Computed values

Crystal & Symmetry & System & Functional & Remark & Vacuum work function [eV] \\
\hline
monoclinic Rh$_{3}$Cu$_{7}$ & C2/m & (110) face, 14.1 Å thin film & DFT-PBEsol & - & 4.83 \\
hexagonal Ni$_{2}$PTe$_{2}$ & P6$_{3}$/mmc & atomically thin sheet, 3L & r2SCAN+rVV10 & - & 4.51 \\
hexagonal UPt$_{3}$ & - & (0001) face, 9.9 Å thin film & DFT (LDA) & - & 4.61 \\
hexagonal LaIr & P6$_{3}$/mmc & (10-10) face, 7.7 Å thin film & vdW-DF-cx & - & 1.73 \\
tetragonal NbRhAu & I4mm & (110) face, 4.7 Å thin film & DFT-PBEsol & - & 4.82 \\
CaMg6Zn6 & P6/mmm & (10-11) surface, 8.4 Å film & r2SCAN+D3(BJ)-ATM & - & 3.86 \\
tetragonal YZnSn$_{2}$ & P4/nmm & (100) face, 8.6 Å thin film & DFT-PBEsol & - & 3.90 \\
SrLaIr2Ge4 & Amm2 & (010) surface, 6.6 Å film & optB88-vdW & - & 3.46 \\
rhombohedral Co$_{5}$Cu$_{2}$ & R-3m & (11-20) face, 6.2 Å thin film & r2SCAN+rVV10 & - & 4.54 \\
monoclinic Sc$_{3}$TeSe & P2$_{1}$/m & (010) face, 3.9 Å thin film & TASK & - & 2.53 \\
rhombohedral AsP & R-3m & atomically thin sheet, 3L & HSEsol & doubtful: this k-mesh is coarse for a metal & 3.85 \\
Ti5Co6Ni & Immm & (001) surface, 17.8 Å film & r2SCAN+rVV10 & - & 4.53 \\